First-principles data

Q: What does DFT-PBEsol give for the (100) facet of Li5CuO4 (#2) (thickness t = 13.2 Å)?
A: The CBM depth below vacuum is 3.29 eV.

Q: What does BEEF-vdW give for the (001) surface of LiCrGe2O6 (C2/c) (10.2 Å film)?
A: The CBM depth below vacuum is 5.44 eV.

Task: estimate the HSE12s result for the (001) facet of Li4SeO5 (#15) (thickness t = 15.5 Å).
Answer: CBM depth below vacuum 1.70 eV

Q: What does hybrid DFT (HSE06) give for the (010) facet of Li3OsO4 (#12) (thickness t = 5.8 Å) (remark: not the ground state; doubtful)?
A: The CBM depth below vacuum is 3.78 eV.

Task: estimate the DFT-PBEsol result for the (001) facet of Ba4GeBr4 (#12) (thickness t = 10.0 Å).
Answer: CBM depth below vacuum 2.65 eV

Q: What does rev-vdW-DF2 give for a 2D slab of CoSI (#12) (thickness of 2 layers)?
A: The CBM depth below vacuum is 4.79 eV.

Q: What does r2SCAN+D3(BJ) give for the (11-20) facet of CsNaPH (#156) (thickness t = 20.3 Å)?
A: The CBM depth below vacuum is 1.74 eV.

Task: estimate the sX-LDA result for the (010) facet of AgInSeTe (#9) (thickness t = 4.4 Å).
Answer: CBM depth below vacuum 4.09 eV

Task: estimate the rMS-RPBEl result for a sheet of Au2BrI (remark: doubtful).
Answer: CBM depth below vacuum 2.71 eV

Q: What does hybrid DFT (HSE06) give for the (11-20) facet of Cd3Hg2S2Te3 (#160) (thickness t = 6.6 Å)?
A: The CBM depth below vacuum is 3.91 eV.

Q: What does hybrid DFT (HSE06) give for the (10-10) facet of Pb4Cd2Se5Te (#164) (thickness t = 11.0 Å)?
A: The CBM depth below vacuum is 4.16 eV.

Q: What does SG4 give for a 2D slab of ordered GeS0.5Te0.5 (#26) (1-layer)?
A: The CBM depth below vacuum is 3.35 eV.

Q: What does rev-vdW-DF2 give for a 2D slab of PbAt2 (#166) (thickness of 2 layers)?
A: The CBM depth below vacuum is 4.13 eV.

Q: What does hybrid DFT (HSE06) give for a neutral carbon monovacancy (site 2 of 2) in a sheet of ZnB2C8N8 (calculated in a cell of 19 atoms) (remark: doubtful)?
A: The CBM depth below vacuum is 4.71 eV.

Task: estimate the DFT-PBEsol result for the (100) surface of RbTl2F7 (Cmmm) (3.4 Å film).
Answer: CBM depth below vacuum 6.71 eV

Task: estimate the mTASK result for the (11-20) facet of NaBeP (#187) (thickness t = 9.1 Å).
Answer: CBM depth below vacuum 2.09 eV